Computed values

Zn4TeS3 [P-43m]
functional: DD-RSH-CAM with spin-orbit coupling
theoretical excess of the least direct gap over the band gap by DD-RSH-CAM: 0.00 eV

orthorhombic Y2TeO6 [#19]
functional: DD-RSH-CAM with spin-orbit coupling
theoretical excess of the least direct gap over the band gap by DD-RSH-CAM: 0.05 eV

tetragonal CaLa2Te4 [#122]
functional: DD-RSH-CAM with spin-orbit coupling
theoretical excess of the least direct gap over the band gap by DD-RSH-CAM: 0.01 eV

triclinic Bi3VO7 [#2]
functional: DD-RSH-CAM with spin-orbit coupling
theoretical excess of the least direct gap over the band gap by DD-RSH-CAM: 0.04 eV

rhombohedral ZnGa4As4S [#160]
functional: DD-RSH-CAM with spin-orbit coupling
theoretical excess of the least direct gap over the band gap by DD-RSH-CAM: 0.00 eV

trigonal BaGeTeO6 [#149]
functional: DD-RSH-CAM with spin-orbit coupling
theoretical excess of the least direct gap over the band gap by DD-RSH-CAM: 0.15 eV

tetragonal calcium yttrium aluminate (CaYAlO4) [#107]
functional: DD-RSH-CAM with spin-orbit coupling
theoretical excess of the least direct gap over the band gap by DD-RSH-CAM: 0.59 eV

Mg2Ge2As3P [C2]
functional: DD-RSH-CAM with spin-orbit coupling
theoretical excess of the least direct gap over the band gap by DD-RSH-CAM: 0.00 eV